Computed values

HSE06 on r²SCAN geometries predicts that the coherent twin boundary on (111) in CdSe [F-43m] (a rotation twin, repeated every 36 Å) (remark: not checked against measurements) has a calculated band gap without the fault of 1.486 eV.